a-HfO2 (6.7 OH/nm²), reaction [C4H10N]* + HfCl4 → Cl* + [C4H10N]HfCl3 at a full inhibitor layer of butylamine (bound by BuNH2 + OH* → C4H10N* + H2O; 4.2 per nm²), supercell area 1.19 nm², p_gas = 10 Pa by transition-state theory on HSE06-D3(BJ)//r2SCAN+rVV10 (remark: not checked against measurements; one patch of a glass that a learned potential made; with estimated vibrations) → log10 of the net rate per site in s⁻¹, ignoring competing reactions (150 °C) -0.4, log10 of the net rate per site in s⁻¹, ignoring competing reactions (250 °C) -0.6, log10 of the net rate per site in s⁻¹, ignoring competing reactions (350 °C) -0.7
bare TiN(100), MoCl5 adsorbed on a full inhibitor layer of diethyl sulfide (bound by Et2S → C2H5S* + C2H5*; 2.2 per nm²), less one molecule per cell,, 1.78 nm² cell by r2SCAN+rVV10 (remark: not checked against measurements; its electronic state is in doubt) → molecular adsorption energy (negative if bound) -5.46 eV